When a neutral Ir-on-Ni antisite (next to 2 Ir, 6 Ni and 4 Rh) in IrRh2Ni5 (space group I4/mmm) (32-atom cell, from the pure elements) is calculated with r²SCAN, the E_f is -0.01 eV. When neutral antisite Hf on the Zr sublattice (HfZr) (site 1 of 5) in NbZr5HfN7 (space group R3m) (pure-element reservoirs, 42-atom supercell) is calculated with r2SCAN+SOC (remark: doubtful: it includes the strain energy of another functional's geometry), the E_f is 0.11 eV. When neutral antisite P on the Sb sublattice (PSb) in ordered Ga0.5Al0.5P0.5Sb0.5 (space group P2/m) (pure-element reservoirs, 32-atom supercell) is calculated with r2SCAN+D3(BJ), the E_f is -0.97 eV. We ran HSE on neutral Cu at an interstitial site (Cu_i) in TaCs2OCl5 (space group I4mm) (pure-element reservoirs, 36-atom supercell) (remark: doubtful: it includes the strain energy of another functional's geometry) and found that its E_f is 1.96 eV. We ran r²SCAN on a neutral H vacancy in HCoO2 (space group R-3m) (64-atom cell, from the pure elements) (remark: doubtful: the cell's symmetry or starting geometry may have kept it from a lower structure) and found that its E_f is 1.91 eV. We ran PET-OMat-S (machine-learned potential) on a neutral Zn vacancy (VZn) (site 3 of 3) in Ga3Zn4Ca2Si (space group P-4m2) (pure-element reservoirs, 30-atom supercell) and found that its E_f is 0.32 eV. We ran rVV10 on a neutral Te vacancy (VTe) (6-fold site) in TeAs2 (space group P-3m1) (63-atom cell, Te-rich growth conditions) (remark: doubtful) and found that its E_f is 1.49 eV. When neutral antisite Nb on the Ta sublattice (NbTa) in WNbTa2S8 (space group P-6m2) (pure-element reservoirs, 36-atom supercell) is calculated with DFT-LDA (remark: doubtful: it includes the strain energy of another functional's geometry), the E_f is -0.07 eV. We ran r²SCAN on a neutral O vacancy (VO) (site 4 of 4) in MgSiO3 (space group Imm2) (pure-element reservoirs, 30-atom supercell) and found that its E_f is 6.73 eV. We ran TM on a neutral O interstitial (O_i) in AlAgO2 (space group I-42d) (pure-element reservoirs, 32-atom supercell) (remark: doubtful: it includes the strain energy of another functional's geometry) and found that its E_f is 0.89 eV. When neutral He at an interstitial site (He_i) in Al3AgTi2 (space group R-3m) (pure-element reservoirs, 24-atom supercell) is calculated with r²SCAN (remark: doubtful), the E_f is 2.76 eV. We ran rev-vdW-DF2 on a neutral Se vacancy (VSe) (site 2 of 2) in ordered GeS0.4Se0.4Te0.2 (space group Cm) (pure-element reservoirs, 30-atom supercell) (remark: doubtful: it includes the strain energy of another functional's geometry) and found that its E_f is 2.20 eV. We ran HSE on neutral Li at an interstitial site (Li_i) in Al2In3N3As2 (space group Cm) (pure-element reservoirs, 30-atom supercell) (remark: doubtful: it includes the strain energy of another functional's geometry) and found that its E_f is 0.09 eV. When neutral O at an interstitial site (O_i) in Zn3Ag9Sr (space group C2/m) (pure-element reservoirs, 26-atom supercell) is calculated with SevenNet-0 (machine-learned potential), the E_f is -1.45 eV. When neutral H at an interstitial site (H_i) in SnPd2Ba5 (space group Fmmm) (pure-element reservoirs, 32-atom supercell) is calculated with MS1 (remark: doubtful: it includes the strain energy of another functional's geometry), the E_f is -1.03 eV. When a neutral Se vacancy in Hg4SSe2Te (space group I-42m) (32-atom cell, from the pure elements) is calculated with r2SCAN+SOC (remark: doubtful: it includes the strain energy of another functional's geometry), the E_f is 1.48 eV. When a neutral F vacancy (VF) (2-fold site) in SrCsF3 (space group P4/mbm) (pure-element reservoirs, 30-atom supercell) is calculated with HSE (remark: doubtful: it includes the strain energy of another functional's geometry), the E_f is 6.43 eV. We ran optB88-vdW on neutral Li at an interstitial site (Li_i) in TiSiC2 (space group P-4m2) (pure-element reservoirs, 32-atom supercell) (remark: doubtful: it includes the strain energy of another functional's geometry) and found that its E_f is 0.64 eV. We ran optB86b-vdW on neutral antisite Al on the Ni sublattice (AlNi) in AlNiRuMg (space group F-43m) (pure-element reservoirs, 32-atom supercell) (remark: doubtful: it includes the strain energy of another functional's geometry) and found that its E_f is 0.34 eV. We ran PET-OMat-S (machine-learned potential) on neutral antisite Pt on the Ge sublattice (PtGe) (4-fold site) in AlPt4La2Ge3 (space group P-4m2) (pure-element reservoirs, 30-atom supercell) and found that its E_f is 0.71 eV. When neutral antisite In on the Sb sublattice (InSb) (site 1 of 2) in In4Sb3Se (space group I-42m) (pure-element reservoirs, 32-atom supercell) is calculated with rMS-RPBEl (remark: doubtful: it includes the strain energy of another functional's geometry), the E_f is -0.35 eV. We ran GGA-PBEsol on a neutral Co vacancy (site 2 of 4) in TaNb2WCo8 (space group P3m1) (36-atom cell, from the pure elements) (remark: doubtful: the cells may be in different spin or electronic states, so their differences needn't come from the stated change) and found that its E_f is 2.34 eV. When a neutral Pd vacancy (VPd) (12-fold site) in Pd6Y2B (space group P4/mmm) (pure-element reservoirs, 36-atom supercell) is calculated with r²SCAN, the E_f is 1.69 eV. We ran optB88-vdW on a neutral Ga vacancy (VGa) (8-fold site) in Ga3IrCa (space group I4mm) (pure-element reservoirs, 25-atom supercell) (remark: doubtful: it includes the strain energy of another functional's geometry) and found that its E_f is 0.91 eV.